Simulation summary

HISS predicts that oxygen interstitial (O_i) in amorphous In2O3 (at a site where it rests at charge 0 as a peroxide ion, with O bonded to In at 2.21 Å, In at 2.45 Å, In at 2.57 Å, and O bonded to In at 2.18 Å, In at 2.23 Å, Fermi level at the conduction band minimum, against ½O2) (remark: a learned potential made the glass; not checked against measurements, and a related check on crystals missed; a single hole may be bound too weakly; one site in one model; a lower form of another sort isn't counted) has an E_f (q = -1) of 0.01 eV.
RPBE//rev-vdW-DF2 predicts that CH3NCH adsorbed on Al/Rh-terminated RhAl(110) (remark: the same calculation in rev-vdW-DF2 missed its lab check) has an E_f [CH4(g)/NH3(g)/H2(g) reference] of 3.02 eV.
DFT-r2SCAN predicts that N on O's site in amorphous In-Ga-Zn oxide (In:Ga:Zn = 3:1:2) (mean over sites, Fermi level at the conduction band minimum, against ½N2 and ½O2) (remark: a learned potential made the glass; not checked against measurements, and a related check on crystals missed; a single hole may be bound too weakly) has an E_f (q = 0) of 4.61 eV.
optB88-vdW//rev-vdW-DF2 gives CCN adsorbed on the Al/Ir termination of IrAl(110) (remark: the same calculation in rev-vdW-DF2 missed its lab check) an E_f [CH4(g)/NH3(g)/H2(g) reference] of 4.45 eV.